DFT results

compound  space group  method  result  lab value
Fe2NO5  I41/amd, No. 141  DFT-PBEsol  calculated density 4.330 g cm⁻³; ⟨dNN⟩ 1.603 Å; a-axis lattice constant 5.127 Å; unit cell dimension c 12.00 Å; ⟨d⟩ from the N site to its 4 NNs 1.381 Å  -
SrCaZr2O6  P4/mmm  DFT-PBE  calculated band-gap energy 3.40 eV  -
HfSnS4  P-4m2  MACE-MPA-0 (machine-learned potential)  mean atomic volume 22.1 Å^3/atom  -
BeO  Fm-3m  DFT-PBEsol  mean electronic dielectric constant ε∞ 3.695; n_avg (long-wavelength limit, mean over directions) 1.922; birefringence Δn (ne − no) 0.000  BeO (bromellite (wurtzite type), P63mc): refractive index 1.719 (at 589 nm); BeO (bromellite, P63mc): size of the birefringence 0.015 (at 589 nm); BeO (wurtzite, P63mc): electronic permittivity 2.95